Computed values

Q: What does PBE+D3(BJ) give for Mo2Se8TaW in P-6m2 (-2.4% biaxial strain in the (0001) plane)?
A: The (0001) out-of-plane strain is 0.918 %.

Task: estimate the PBE result for Nb2W in P-3m1 (-0.5% biaxial strain in the (0001) plane).
Answer: (0001) out-of-plane strain 0.761 %

Q: What does PBEsol give for AlInSb2 in P3m1 (-0.5% biaxial strain in the (0001) plane)?
A: The (0001) out-of-plane strain is 0.296 %.

Q: What does PBE give for CdMg2O8Zn5 in R3m (+1.5% biaxial strain in the (0001) plane)?
A: The (0001) out-of-plane strain is -1.090 %.